Calculated properties

Formula & Symmetry & System & Theory & Remark & ΔEf [eV] \\
\hline
Cu₅Pt₆As & Immm, No. 71 & neutral Pt-on-Cu antisite (Pt_Cu) (site 1 of 3), 36-atom supercell, elemental reference states & r²SCAN & - & 0.3 \\
CsNaSe & P4/nmm & neutral Se interstitial, 24-atom cell, from the pure elements & MS0 & doubtful: it includes the strain energy of another functional's geometry & 0.5 \\
Cd₆S₅Se & C222, No. 21 & neutral Se-on-S antisite (Se_S) (site 2 of 3), 24-atom supercell, elemental reference states & r²SCAN & - & 0.2 \\
Pt6CuIn & P4/mmm & neutral Pt vacancy (next to 4 Cu and 8 Pt), 32-atom cell, from the pure elements & LDA & doubtful: it includes the strain energy of another functional's geometry & 2.3 \\
ordered PbS₀.₂₅Se₀.₇₅ & Pmm2, No. 25 & neutral vacant Pb site (Va_Pb) (site 1 of 3), 32-atom supercell, elemental reference states & r²SCAN & doubtful: it includes the strain energy of another functional's geometry & 2.6 \\
CuIn4MnSe8 & R3m & neutral In vacancy (4-fold site), 28-atom cell, from the pure elements & SevenNet-0 (machine-learned potential) & - & 1.8 \\
InZn₄Pt₃La₂ & P-4m2, No. 115 & neutral In-on-La antisite (In_La), 30-atom supercell, elemental reference states & HSE & doubtful: it includes the strain energy of another functional's geometry & 2.3 \\
Y₃LaTe₄ & Cmmm, No. 65 & neutral vacant Te site (Va_Te) (next to 1 La and 5 Y), 48-atom supercell, elemental reference states & HSE & doubtful: it includes the strain energy of another functional's geometry & 3.4 \\
TlHSnF₆ & P1, No. 1 & neutral vacant Tl site (Va_Tl), 36-atom supercell, elemental reference states & HSE & doubtful: it includes the strain energy of another functional's geometry & 4.0 \\
ScAuIn5 & P4/mmm & neutral In-on-Au antisite, 28-atom cell, from the pure elements & r²SCAN & - & 1.5 \\
Pt₂Sn₂S₇Te & Cm, No. 8 & neutral vacant S site (Va_S) (site 5 of 5), 24-atom supercell, elemental reference states & SCAN & doubtful: it includes the strain energy of another functional's geometry & 2.4 \\
GeSiCSn & Pm, No. 6 & neutral vacant Ge site (Va_Ge) (next to 3 Si and 1 Sn), 32-atom supercell, elemental reference states & GGA-PBEsol & - & 1.3 \\
AgCN₄H₄ & P-1, No. 2 & neutral vacant H site (Va_H) (site 3 of 4), 40-atom supercell, elemental reference states & SevenNet-0+D3(BJ) (machine-learned potential) & - & 1.2 \\
Cd3InAlO6 & R3m & neutral Cd vacancy (site 3 of 3), 33-atom cell, from the pure elements & AM05 & doubtful: it includes the strain energy of another functional's geometry & 5.1 \\
ordered GaSe₀.₅S₀.₅ & R-3m, No. 166 & neutral vacant Ga site (Va_Ga) (next to 1 Ga and 3 Se), 32-atom supercell, elemental reference states & HSE06+D3(BJ) & doubtful: it includes the strain energy of another functional's geometry & 3.2 \\
nickel carbide & P6₃22, No. 182 & neutral C self-interstitial (Cᵢ), supercell size: 24 atoms, chemical potential limit: Ni-rich & r²SCAN & - & 0.7 \\
Al₄NiPtRu₂ & R-3m, No. 166 & neutral interstitial H (Hᵢ), 32-atom supercell, elemental reference states & SevenNet-0 (machine-learned potential) & - & 0.5 \\
K₂SiAs₂ & Ibam, No. 72 & neutral interstitial Ne (Neᵢ), 30-atom supercell, elemental reference states & GGA-PBEsol & - & 0.5 \\
Ir₆WNb & P-6m2, No. 187 & neutral interstitial H (Hᵢ), 24-atom supercell, elemental reference states & PET-MAD-S 1.6 (machine-learned potential) & - & 0.9 \\
Rh₂RuZr₃ & P4/mmm, No. 123 & neutral Rh-on-Ru antisite (Rh_Ru), 24-atom supercell, elemental reference states & GGA-PBEsol & - & -0.2 \\
Al₃Rh₂Ir & P4/mmm, No. 123 & neutral Ir-on-Al antisite (Ir_Al) (next to 8 Rh), 24-atom supercell, elemental reference states & r²SCAN & - & 3.9 \\
AlGaIn₆P₈ & R3m, No. 160 & neutral vacant In site (Va_In) (site 5 of 6), 48-atom supercell, elemental reference states & LDA & doubtful: it includes the strain energy of another functional's geometry & 4.3 \\
PtBaS₆ & P-1, No. 2 & neutral vacant S site (Va_S) (next to 1 S), 24-atom supercell, elemental reference states & GGA-PBEsol & - & 0.2 \\
Cu₅Mg & R32, No. 155 & neutral interstitial N (Nᵢ), supercell size: 24 atoms, chemical potential limit: Mg-rich & N12 & doubtful: it includes the strain energy of another functional's geometry & 1.5 \\
RhLaSi₂ & P2₁/m, No. 11 & neutral vacant La site (Va_La), 32-atom supercell, elemental reference states & r²SCAN+rVV10 & doubtful: it includes the strain energy of another functional's geometry & 4.2 \\
Al₄Cr₃ & I4/mmm, No. 139 & neutral vacant Al site (Va_Al) (next to 8 Al and 6 Cr), supercell size: 35 atoms, chemical potential limit: Cr-rich & SevenNet-l3i5 (machine-learned potential) & - & 1.1 \\
Al₃Ag₂ & R-3m, No. 166 & neutral vacant Ag site (Va_Ag), supercell size: 35 atoms, chemical potential limit: Al-rich & GGA-PBEsol & - & 0.6 \\
ordered GaP₀.₁₂₅As₀.₈₇₅ & Cmm2, No. 35 & neutral vacant Ga site (Va_Ga) (site 3 of 4), 32-atom supercell, elemental reference states & SevenNet-0 (machine-learned potential) & - & 2.1 \\
Cu₂YAs₂ & P-3m1, No. 164 & neutral vacant As site (Va_As), 30-atom supercell, elemental reference states & HSE & doubtful: it includes the strain energy of another functional's geometry & 1.5 \\
MnS2 & Pm & neutral S interstitial, 24-atom cell, Mn-rich & r²SCAN+rVV10 & doubtful & 3.0 \\
Ag₃SbF₁₂ & P-1, No. 2 & neutral vacant F site (Va_F) (site 2 of 6), 32-atom supercell, elemental reference states & SevenNet-0+D3(BJ) (machine-learned potential) & - & 1.4 \\
Ru₅Sc₆Ge & Immm, No. 71 & neutral vacant Sc site (Va_Sc) (next to 2 Ge, 6 Ru and 6 Sc), 24-atom supercell, elemental reference states & SevenNet-0 (machine-learned potential) & - & 2.0 \\